DFT results

Task: estimate the HSE06 on r²SCAN+rVV10 geometries result for t-HfO₂:Be (P42/nmc) with 3.12% Be on the cation sublattice and 1.56% charge-compensating V_O on the O sublattice (epitaxially strained to the (111) plane of the polar phase at +2% biaxial strain, in its own lowest-energy orientation, single Hf₃₁BeO₆₃ SQS) (remark: the same calculation in r2SCAN+rVV10 missed its lab check; the tetragonal cell is distorted, and is tetragonal only on average).
Answer: ΔE relative to the polar Pca2_1 film 13.5 meV per formula unit

Q: What does DFT (r2SCAN) give for monoclinic (P21/c) HfO2 with Al on 12.5% of the cation sites and compensating vacancies on 3.12% of the O sites (clamped to the polar phase's (111) plane at -2% biaxial strain, in its own lowest orientation, one quasi-random Hf28Al4O62 cell) (remark: not checked against measurements; a more distorted form of the stress-free polar phase is lower)?
A: The ΔE relative to the polar Pca2_1 film is -67.9 meV per formula unit.